Computed values

Calculations on an ultrathin sheet of CuO2Sn [P4mm] (3-layer stack) with LDA (remark: doubtful) yield a density of states within about 0.2 eV of the Fermi level of 0.304 states/eV per atom.